* LaYNb2O8 (C2), H substituting for O (site 4 of 4), 1 in 16: PBE a 7.125 Å, b 11.34 Å, cell length c 5.167 Å, mean dopant–nearest-neighbour distance 1.922 Å, per-atom volume change ΔV/V0 -1.132 %
* ZnAlGaSe4 (I-4), In substituting for Ga, 1 in 5: r²SCAN a 5.570 Å, cell length c 11.05 Å, average nearest-neighbor distance at the 4-coordinate dopant site 2.588 Å, per-atom volume change ΔV/V0 1.105 %
* SrAs2O6 (P-31m), Sn substituting for As, 1 in 6: PBEsol a 4.998 Å, cell length c 5.395 Å, average nearest-neighbor distance at the 6-coordinate dopant site 2.062 Å, per-atom volume change ΔV/V0 3.168 %
* Al4PAsSb2 (P1): PBEsol a 4.148 Å, b 7.181 Å, cell length c 7.210 Å